First-principles data

Q: What does DFT-PBEsol give for HgZn3Se2Te2 in Pmm2 (+0.5% uniaxial strain along [100]) (remark: without LO-TO splitting)?
A: The highest optical phonon frequency at Γ is 209 1/cm.

Q: What does DFT-PBEsol give for ordered Ga₀.₅Al₀.₅As in No. 1 (chemically ordered, P1) (remark: doubtful: it relaxed to a cell whose proportions differ from the given one's by over 8%)?
A: The ΔHf is -0.37 eV atom⁻¹.